Computed values

Task: estimate the PET-MAD-S 1.6 (machine-learned potential) result for delafossite CuO$_2$Y in R$\bar{3}$m, no. 166.
Answer: volume per atom 15 Å^3/atom

Q: What does PBEsol+D3(BJ) give for germanium incorporated on the aluminum sublattice ($\mathrm{Ge_{Al}}$) in indium gallium aluminum antimonide (InGa$_4$AlSb$_6$) in Pm, no. 6 (1-in-4 replacement)?
A: The calculated E$_{LUMO}$ − E$_{HOMO}$ is 0.000 eV.

Task: estimate the r2SCAN result for the (10$\bar{1}$0) surface of zirconium titanium nitride (ZrTiN$_2$) in P$\bar{3}$m1, no. 164 (9.0-Å-thick slab).
Answer: E$_{vac}$ − E$_F$ 3.8 eV

Task: estimate the r2SCAN result for a (100)-oriented slab of lead cadmium telluride (Pb$_4$CdTe$_5$) (approx. thickness: 8 Å, orientation: {322} (parent cubic basis), substitution: Se for outermost Te).
Answer: IP 4.7 eV

Task: estimate the r2SCAN result for the (001) surface of Ca-Pd-Au compound Ca$_2$Pd$_2$Au$_3$ in C2/m, no. 12 (6.4-Å-thick slab).
Answer: E$_{vac}$ − E$_F$ 4.4 eV

Task: estimate the r2SCAN result for the neutral platinum vacancy ($\mathrm{V_{Pt}}$) (12-fold site) in calcium platinum phosphide (CaPt$_3$P) in C2/m, no. 12 (supercell of 30 atoms).
Answer: density of states N(E) averaged over approximately E$_F$ ± 0.4 eV 0.345 states/eV per atom

Q: What does SG4 give for copper hafnium arsenide (Cu$_2$HfAs$_2$) in P$\bar{3}$m1, no. 164?
A: The density of states N(E) averaged over approximately E$_F$ ± 0.4 eV is 0.197 states/eV per atom.

Q: What does PBEsol give for the Mg-Zr-Ir compound Mg$_2$ZrIr$_3$ in Cmmm, no. 65?
A: The bulk elastic modulus is 176 GPa.

Q: What does PET-MAD-S 1.6 (machine-learned potential) give for the Rh-Pd-Zn compound Rh$_2$PdZn$_3$ in P4/mmm, no. 123?
A: The lowest q = 0 optical phonon frequency ν$_{opt}$ (minus sign if imaginary) is 98.44 1/cm.

Task: estimate the sX-LDA result for the (10$\bar{1}$0) surface of cesium potassium sodium telluride (CsKNa$_2$Te$_2$) in P$\bar{3}$m1, no. 164 (13.9-Å-thick slab).
Answer: IP 4.4 eV

Task: estimate the LDA result for Cd4SeTe2S in Pm.
Answer: Debye temperature (elastic) 175.0 K

Task: estimate the PET-OMat-S (machine-learned potential) result for HfMn in Fd-3m.
Answer: E$_f$ -0.2 eV atom⁻¹

Task: estimate the HSE06 result for monoclinic double perovskite InNbO$_6$Sr$_2$.
Answer: calculated band-gap energy 5.3 eV

Task: estimate the SevenNet-0 (machine-learned potential) result for the neutral magnesium vacancy ($\mathrm{V_{Mg}}$) in a sheet of I$_2$Mg$_2$Se (35-atom supercell, referenced to the pure elements).
Answer: ΔE$_f$ 3.4 eV

Task: estimate the vdW-DF-C09 result for AgCuP$_6$Si$_4$ in Cm, no. 8.
Answer: E$_f$ -0.1 eV atom⁻¹

Q: What does HSE06 give for the (101) surface of Zr-Ni-Ga compound Zr$_4$NiGa in P4/mcc, no. 124 (8.2-Å-thick slab)?
A: The density of states N(E) averaged over approximately E$_F$ ± 0.2 eV is 0.724 states/eV per atom.

Task: estimate the r²SCAN-L result for NbCoGe in P63mc (remark: doubtful: it includes the strain energy of another functional's geometry).
Answer: E$_f$ -0.4 eV atom⁻¹

Task: estimate the r2SCAN result for the (001) surface of NpB$_{12}$ (neptunium dodecaboride) in Fm$\bar{3}$m, no. 225 (3.7-Å-thick slab).
Answer: magnetization M 0.2 Bohr magnetons per atom

Q: What does WC give for iron incorporated on the gallium sublattice ($\mathrm{Fe_{Ga}}$) in SC16 gallium(III) arsenide (1-in-16 replacement) (remark: doubtful: it includes the strain energy of another functional's geometry)?
A: The energy of substitution is 1.7 eV.

Task: estimate the PBEsol result for the Fe-Co-Mn-Ni compound Fe$_8$Co$_6$MnNi in Fmmm, no. 69.
Answer: calculated band-gap energy 0.0 eV

Task: estimate the r²SCAN+rVV10 result for sodium lithium manganese chloride (NaLiMn$_2$Cl$_6$) in R3, no. 146.
Answer: bulk elastic modulus 35 GPa

Task: estimate the LDA result for the (100) surface of titanium molybdenum vanadium oxide (TiMoVO$_6$) in P4$_2$nm, no. 102 (4.7-Å-thick slab).
Answer: E$_{vac}$ − E$_F$ 5.4 eV

Q: What does HSEsol give for the (11$\bar{2}$0) surface of rubidium chromium selenide (RbCrSe$_2$) in P$\bar{3}$m1, no. 164 (3.8-Å-thick slab)?
A: The maximum local spin moment is 3.261 μ_B.

Task: estimate the r2SCAN result for the (110) surface of Ti-Zn-Ga compound Ti$_3$Zn$_2$Ga in P4/mmm, no. 123 (5.9-Å-thick slab).
Answer: density of states N(E) averaged over approximately E$_F$ ± 0.2 eV 1.073 states/eV per atom

Task: estimate the r2SCAN result for the (110) surface of Ba8ZnGa2 in C2/m (11.0 Å film).
Answer: γ$_{surf}$ 0.4 J/m^2

Task: estimate the HSE06 result for scandium zirconium sulfide (ScZrS) in P4/nmm, no. 129.
Answer: density of states N(E) averaged over approximately E$_F$ ± 0.4 eV 0.588 states/eV per atom

Task: estimate the MACE-MPA-0 (machine-learned potential) result for the V-Cr compound V$_3$Cr in P4/mmm, no. 123.
Answer: isotropic shear modulus μ (Hill approximation) 60.72 GPa, E$_{Hill}$ 167.3 GPa, C11 373.0 GPa, C12 155.5 GPa, C13 158.5 GPa and C33 368.0 GPa

Q: What does r²SCAN+D3(BJ)-ATM give for Li2TeCl6 in P-31m?
A: The hole effective mass (harmonic mean over directions) is 1.752 m_0.

Task: estimate the HISS result for the (100) surface of Rh-Pt-In compound Rh$_2$PtIn in I4/mmm, no. 139 (8.0-Å-thick slab).
Answer: E$_{vac}$ − E$_F$ 4.9 eV

Q: What does EV93 give for the neutral arsenic vacancy ($\mathrm{V_{As}}$) (site 1 of 6) in Al$_5$As$_6$In$_2$Sb in Cm, no. 8 (supercell of 42 atoms)?
A: The maximum local spin moment is 0.077 μ_B.

Q: What does HISS give for zirconium incorporated on the tantalum sublattice ($\mathrm{Zr_{Ta}}$) in Ti-Ta-Nb-Ru compound Ti$_3$Ta$_2$NbRu$_6$ in P$\bar{3}$m1, no. 164 (1-in-8 replacement)?
A: The density of states N(E) averaged over approximately E$_F$ ± 0.4 eV is 0.452 states/eV per atom.

Task: estimate the mBEEF result for the (100) surface of Ru-Co-Al compound Ru$_3$CoAl$_4$ in I4/mmm, no. 139 (10.4-Å-thick slab).
Answer: E$_{vac}$ − E$_F$ 4.9 eV